Simulation summary

| Formula | Symmetry | Case | Method | Remark | Result |
|---|---|---|---|---|---|
| the gas-phase addition WOF4 + BH3 → WH(BH2O)F4 | - | - | r²SCAN-D4//ωB97X-D3(BJ) | not checked against measurements | reaction enthalpy at 298 K -28.0 kJ/mol |
| pristine Mo(110) | - | surface Mo atom (bonded to 10 Mo, and to Mo of the adsorbate; level with the adsorbate-free surface's top heavy atom; one of 2 alike) beside reacted MoCl5 (split into ClMo (on Mo) and 4 × Cl (on Mo)), adsorbed at a surface density of 0.89 × 10¹⁴ per cm² | PBEsol ΔSCF on r²SCAN+rVV10 geometries | its lab check passed, but had no case like this; other products may be lower | core-level Mo 3d5/2 binding energy (from the Fermi level, calibrated to one measured line) 227.50 eV; core-level Mo 3d5/2 binding-energy shift (relative to the substrate's own line) -0.39 eV |
| amorphous In2O3 | - | O atom (bonded to 4 In; 2.92 Å from the defect) at interstitial H (charge -1; as H on metal; nearest metals In at 1.9 Å, In at 2.0 Å, In at 2.9 Å, In at 3.0 Å and In at 3.2 Å) | HSE06 on r²SCAN geometries | such values missed their lab check; a learned potential made the glass; usually not the lowest form at this charge | quadrupole coupling C_Q of ¹⁷O -2.04 MHz |
| the gas-phase reaction SiH3(nPr) → SiH4 + propene | - | - | transition-state theory on ωB97M(2)//PBE0-D3(BJ) | not checked against measurements | log10 of the high-pressure rate constant in s⁻¹ (200 °C) -22.9; log10 of the high-pressure rate constant in s⁻¹ (300 °C) -16.6; log10 of the high-pressure rate constant in s⁻¹ (400 °C) -12.2 |
| O-terminated TiN(111) (1 ML of O on the sites of the next N layer, with H on one third of the O atoms) | - | O atom (bonded to Mo, and to Ti of the surface; accepting an H bond from O) of intact adsorbed MoOCl4, adsorbed at a surface density of 1.08 × 10¹⁴ per cm² | r²SCAN ΔSCF on r²SCAN+rVV10 geometries | not checked against measurements; an idealized termination; a bond of the surface opens | core-level O 1s binding-energy shift (relative to O bonded to Mo in gaseous MoOCl4, after adding the adsorbate-free surface's work function) -5.49 eV; initial-state part of the O 1s shift (relative to O bonded to Mo in gaseous MoOCl4, after adding the adsorbate-free surface's work function) -3.45 eV; final-state (screening) part of the O 1s shift (relative to O bonded to Mo in gaseous MoOCl4, after adding the adsorbate-free surface's work function) -2.04 eV |
| gas-phase dissociative ionization e⁻ + InMe2(tBu) → InMe(tBu) + CH3⁺ + 2 e⁻ | - | - | ωB97M-V//ωB97X-D3(BJ) | not checked against measurements | thermochemical threshold energy at 0 K 12.41 eV |
| NO adsorbed on W(110) | - | - | rev-vdW-DF2 | this method missed its lab check on binding energies; some starts fell apart, so it may be short-lived | harmonic free energy of adsorption at 10 Pa (200 °C) -2.53 eV; harmonic free energy of adsorption at 10 Pa (300 °C) -2.27 eV; harmonic free energy of adsorption at 10 Pa (400 °C) -2.02 eV |
| first transition state in the aqueous cleavage of the Ge-Ge bond of Ge(GeH3)(OH)2-GeH3 (a cluster model of germanium) by F⁻ with NH4⁺ | - | 3 further explicit waters, etchant at 1 mol/L, its parts already together, associative path; at this point: Ge-F forms | ωB97M-V/SMD//B3LYP-D4 | - | Ge-Ge Wiberg bond order (bond to the leaving group) 0.94; intrinsic atomic orbital charge on the central Ge 0.93 e; intrinsic atomic orbital charge on the leaving Ge 0.26 e; Ge-F Wiberg bond order (forming bond) 0.11 |
| bare Ru(0001) surface | - | reaction H2O → OH* + H* (dissociative adsorption), A = 1.01 nm² per surface cell | rev-vdW-DF2//r²SCAN+rVV10 | not checked against measurements | adsorption energy before reaction (negative if bound) -0.60 eV; reaction energy (from the separated reactants to the product) -0.90 eV; reaction energy (from the separated reactants to the product, at the best site found) -1.11 eV |
| isolated W adatom on Ta(110) under 1.5% biaxial compressive strain | - | - | RPBE | the same calculation in r2SCAN+rVV10 missed its lab check on metal adatoms | adsorption energy from the free atom (negative if bound) -6.098 eV |
| bare amorphous InGaZnO4 | - | Al atom (in C2H6Al; bonded to 2 C, and to 2 O of the surface) of reacted AlMe3 (split into C2H6Al (on O and Zn) and CH3 (on In)), coverage 0.86 per nm² | r²SCAN ΔSCF on r²SCAN+rVV10 geometries | its lab check passed, but had no case like this; one small patch, and a learned potential made the glass; its calibration, in a metal, may not carry over; other products may be lower | core-level Al 2p3/2 binding energy (from the vacuum level of the adsorbate-free surface, calibrated to one measured line) 79.36 eV |
| cubic Y2O3 | Ia-3 | vacancy of Y, charge +2, spin 3/2, on the Y site with 6 O at a mean 2.28 Å, about C2 symmetry, nucleus: O with 3 Y at 2.28 to 2.40 Å, with the most spin, mean of 2 alike | PBEsol on HSE06 geometries | the state is in doubt; the ground state is unsure | isotropic ¹⁷O hyperfine coupling a -7.04 MHz; axial ¹⁷O hyperfine coupling b (A∥ = a + 2b) -28.4 MHz; quadrupole coupling eQVzz/h of ¹⁷O -10.7 MHz; net spin on the atom (in its Voronoi cell) 0.619 electrons |
| the reaction SiHCl* → SiCl* + H* on Si-terminated hexagonal MoSi2(10-11) | - | - | optB88-vdW//rev-vdW-DF2 | not checked against measurements | reaction energy (each species adsorbed separately) -0.37 eV |
| Pca2₁ Hf0.5Zr0.5O2 with 12.5% Y on cation sites, compensated by vacancies on 3.12% of O sites | - | zero stress, single Hf14Zr14Y4O62 SQS, single domain, axis 1 ∥ long axis, axis 3 ∥ P (fluorite reference) | r²SCAN+rVV10 | not checked against measurements | elastic constant C44 74 GPa; elastic constant C55 63 GPa; elastic constant C66 99 GPa |
| β-Ga2O3 (C2/m) with Nb on 8.33% of the Ga sites (3.2×10²¹ cm⁻³) | - | periodic array of neutral dopants, site beside 6 O, at the undoped r2SCAN lattice, site symmetry m, no spin-orbit coupling | r²SCAN | not checked against measurements; one dopant per cell can't show mixed charge states; dopant states pin the Fermi level, so the carrier count is an estimate | number of free electrons per dopant 0.18 |
| gas-phase reaction TeCl(NMe2) → TeCl + NMe2 | - | - | r²SCAN-D4//PBE0-D3(BJ) | not checked against measurements; spin-orbit coupling is treated only roughly | bond dissociation enthalpy at 298 K 176.9 kJ/mol |
| the second transition state in the aqueous cleavage of the In-O bond of In(OH)F(H2O)-OIn(OH)2(H2O) (a cluster model of In2O3) by HF | - | 3 further explicit waters, etchant at 1 mol/L, a path on which the metal first binds the new group; at this point: In-O breaks | ωB97M-V/SMD//B3LYP-D4 | - | In-O Wiberg bond order (bond to the leaving group) 0.07; intrinsic atomic orbital charge on the central In 1.66 e; intrinsic atomic orbital charge on the leaving O -0.91 e |
| quartz (SiO2) | No. 154 | F in an interstitial position (F_i), lowest-energy structure on the migration pathway | HSE06 | a rival form or path lies close; not checked against measurements | lowest principal value of the elastic dipole (positive if it expands the crystal) (charge -1, Fermi level at the valence band top) 0.8 eV; middle principal value of the elastic dipole (positive if it expands the crystal) (charge -1, Fermi level at the valence band top) 5.8 eV; highest principal value of the elastic dipole (positive if it expands the crystal) (charge -1, Fermi level at the valence band top) 11.0 eV |
| amorphous oxide with a metal composition of In:Ga:Zn = 5:1:6 | - | O atom (neighbours Ga at 1.85 Å (which has 4 O), Zn at 2.03 Å (4 O), In at 2.13 Å (5 O); 3.26 Å from the defect) at an O vacancy (charge +2; the missing O was bonded to 3 In; nearest metals In at 2.3 Å, In at 2.5 Å, In at 3.0 Å, In at 3.2 Å and In at 3.3 Å) | r²SCAN | such values missed their lab check; a learned potential made the glass; includes a lasting rearrangement of the glass | quadrupole coupling C_Q of ¹⁷O 5.40 MHz; field-gradient asymmetry η 0.19 |
| AlCl3* → AlCl2* + Cl* reaction on Al3Sc(111) | - | - | non-spin-polarized r²SCAN+rVV10//rev-vdW-DF2 in VASP | the same calculation in rev-vdW-DF2 missed its lab check; these minima needn't be the lowest | forward barrier from the local minimum just before the transition state 0.131 eV; reverse barrier from the local minimum just after the transition state 0.072 eV |
| reactant complex (RC) for the ligand-exchange reaction TiF4 + Al(C2H5)3 → Ti(C2H5)F3 + Al(C2H5)2F in the gas phase | - | singlet spin state | ωB97X-D3(BJ) | - | Ti-F distance (bond that the reaction breaks) 1.80 Å; Ti-F Mayer bond order (bond that the reaction breaks) 0.74; Al-C distance (bond that the reaction breaks) 1.98 Å; Al-C Mayer bond order (bond that the reaction breaks) 1.00; Ti-C distance (bond that the reaction forms) 3.51 Å; Ti-C Mayer bond order (bond that the reaction forms) 0.02 |
| Ag at the Σ13 (510)[001] symmetric tilt grain boundary in fcc Cu | - | substituting for Cu, 1.02 solute atoms per nm² | r²SCAN + Landauer transport | this method missed its lab check on pure metals' clean boundaries; may not be converged | specific resistance added to the clean boundary's 0.008 fΩ m²; specific resistance 0.120 fΩ m²; mean electron reflection probability 12.0 %; Landauer conductance per area 0.9940 ×10¹⁵ S/m² |
| gaseous Sn(O2CH)2⁺ | - | doublet, cation of: bis(formato)tin | ωB97X-D3(BJ) | - | Hirshfeld charge on the Sn atom 0.96 e; Hirshfeld charge on each formato ligand 0.02 e; Hirshfeld spin population on the Sn atom 0.61; Hirshfeld spin population on each formato ligand 0.19 |
| electron-impact ionization of SnH2(SiH3)(g) with fragmentation (ion: SnH2⁺ as weakly associated fragments, neutral: SiH3, outgoing electrons: 2) | - | - | r²SCAN-D4//ωB97X-D3(BJ) | not checked against measurements | thermochemical threshold energy at 0 K 9.59 eV |
| gaseous Mo(C6H6)(CO)⁺ | - | cation of: (benzene)(carbonyl)molybdenum | ωB97M-V//ωB97X-D3(BJ) | - | ground-state spin multiplicity 2 |
| intralayer W interstitial in freestanding monolayer 2H-WS2 under 2% biaxial compressive strain | - | - | HSE06 | the same atoms are lower as another defect; such values missed their lab check | transition level above valence band (+1/0) 0.25 eV; transition level below conduction band (+1/0) 2.30 eV; transition level relative to the vacuum level (+1/0) -5.78 eV; transition level above valence band (0/-1) 2.56 eV; transition level below conduction band (0/-1) -0.01 eV; transition level relative to the vacuum level (0/-1) -3.48 eV |
| H-covered GaN(0001), with one In atom in the nearest like top site that isn't bonded to the site | - | reaction H* + H* → H2(g) (recombinative desorption) at two neighbouring top atoms (Ga-H and Ga-H), 0.75 ML H coverage, 1.05 nm² surface cell | r²SCAN+rVV10 | not checked against measurements; a state may be no true minimum | reaction energy (to the adsorbed products, before desorption) 2.20 eV; desorption energy of the gaseous product 0.21 eV |
| a-In-Ga-O (cation ratio In:Ga = 1:1) | - | Ga atom (bonded to 4 O; 3.03 Å from the defect) at interstitial H (charge +1; as a hydroxyl; nearest metals In at 2.6 Å, In at 2.7 Å, In at 2.7 Å, In at 3.0 Å and Ga at 3.0 Å) | r²SCAN | such values missed their lab check; a learned potential made the glass; includes a lasting rearrangement of the glass | quadrupole coupling C_Q of ⁷¹Ga 25.5 MHz; field-gradient asymmetry η 0.13 |
| Si–Cl scission by aqueous HF2⁻ in Si(OSiH3)2(OH)-Cl (cluster model for residual chlorine in SiO2) | - | with 3 extra water molecules treated explicitly, 1 mol L⁻¹ etchant, direct pathway involving no adduct | ωB97M-V/SMD//B3LYP-D4 | this method missed its lab check | Gibbs energy barrier at 25 °C (largest rise from the reactants or any minimum reached first) 36.0 kJ/mol; log10 of the Eyring rate per bond in s⁻¹ (25 °C, 1 mol/L of etchant) 6.5; log10 of the second-order Eyring rate constant per bond in L mol⁻¹ s⁻¹ (25 °C, dilute limit) 6.5 |
| single Hf atom on S-deficient freestanding monolayer GaS, one S atom removed from the top surface | - | - | r²SCAN+rVV10 | not checked against measurements; assumes that the spin changes freely; leaving the opening costs more | barrier to pass through the sheet from its deepest site 3.90 eV |
| alpha-quartz GeO2 | P3121 | interstitial H next to interstitial H, in its lowest form at each charge | r²SCAN | not checked against measurements | lowest principal value of the elastic dipole (positive if it expands the crystal) (charge 0) 3.4 eV; middle principal value of the elastic dipole (positive if it expands the crystal) (charge 0) 3.5 eV; highest principal value of the elastic dipole (positive if it expands the crystal) (charge 0) 5.6 eV |
| neutral Na atom interacting with a neutral Re atom in vacuum | - | lowest electronic state found, classical scattering, repulsive part of the potential, vs. center-of-mass energy | scalar-relativistic PBE0 | not checked against measurements | momentum-transfer cross section (at 100 eV) 3.63 Å²; momentum-transfer cross section (at 300 eV) 2.14 Å²; momentum-transfer cross section (at 1000 eV) 1.10 Å²; momentum-transfer cross section (at 3000 eV) 0.553 Å² |